Compound	Space group	Functional	Result
BaCu2As2	P4/nmm	r2SCAN meta-GGA	mean Bader charge on barium atoms 1.28 e; mean Bader charge on copper atoms 0.11 e; mean Bader charge on arsenic atoms -0.75 e
W3Al2GeSi3	C2, monoclinic	r2SCAN meta-GGA	unsigned quadrupole coupling constant (QCC) of Ge 38.6 MHz; highest nuclear quadrupole resonance frequency of germanium 6.32 MHz
Yb3Pd	Pnma, orthorhombic	r2SCAN meta-GGA	cell volume per atom 28.0 Å3/atom
KNaPdF6	P312	r2SCAN meta-GGA	K 3p PDOS per atom integrated over occupied states 6.0; occupied K 3p band centre relative to the VBM -9.90 eV; Pd 4d PDOS per atom integrated over occupied states 7.5; occupied Pd 4d band centre relative to the VBM -3.14 eV; F 2p PDOS per atom integrated over occupied states 5.6; occupied F 2p band centre relative to the VBM -2.35 eV